Calculated properties

We ran AM05 on a (010)-oriented film of InSn5 (~14 Å thick ({110} of the parent tetragonal lattice), outermost Sn replaced by Ge) and found that its E_vac − EF is 4.3 eV.
We ran DFT (LDA) on a (100)-oriented surface of Ti2Pt2Pd in No. 127 (slab thickness = 14.6 Å) and found that its E_vac − EF is 4.8 eV.
When bixbyite Sc2O3 is calculated with MACE-MPA-0 (machine-learned potential), the formation energy from the elements is -3.7 eV atom⁻¹. In the lab, it shows a formation enthalpy of -1908 kJ/mol (cubic, 298 K).
We ran r2SCAN+D3(BJ)-ATM on a two-dimensional crystal of ZrBrCl in No. 11 (number of layers: 2) and found that its reciprocal of the direction-averaged inverse hole effective mass is 0.916 m_0.
We ran HISS on a neutral missing Zn atom (V_Zn) in a sheet of ZnBr2 (supercell size: 36 atoms) and found that its ionisation energy is 7.7 eV.
We ran DFT-r2SCAN on Ba2CaB2S6 in No. 12 and found that its formation energy from the elements is -1.6 eV atom⁻¹.
We ran DFT-r2SCAN on a (110)-oriented film of TiRu2Si (about 15 Å thick, with germanium in place of the outermost silicon) and found that its DOS within ~0.2 eV of EF is 0.274 states/eV per atom.
When a (100)-oriented surface of InAl4PSb4 in No. 82 (slab thickness = 9.6 Å) is calculated with TASK, the conduction band minimum below the vacuum level is 4.2 eV.